First-principles data

Cl-adsorbed InP(110) (θ = 12.2 Cl/nm², initially adsorbate-free surface), 1.47 nm² cell by RPBE//r2SCAN+rVV10 (remark: a rebuilt layer, which a real surface needn't reach; r2SCAN+rVV10 missed its lab check on level shifts) -> shift of the vacuum level from the unmodified surface (against the potential deep in the slab) 1.53 eV
parallel InSe homobilayer undergoing a sliding-induced stacking transition from AbbA BccB to AbbA CaaC, under a vertical pressure of 8 GPa, sites lettered from the bottom, anions in capitals by r2SCAN+rVV10 (remark: not checked against measurements) -> lattice constant (fixed at the lone layer's) 4.005 Å, change in the electrostatic potential step (vacuum above minus below) 0.9 mV, switchable 2D polarization (half the magnitude of the change in the vertical dipole per area) 0.004 pC/m, sliding barrier 108.93 meV per unit cell, sliding barrier per area 7.842 meV/Å², peak interlayer shear stress 1746 MPa